First-principles data

PBEsol run on TaCr3S8 in R-3m, spins up-up-down finished: net magnetic moment = 0.17 μB/atom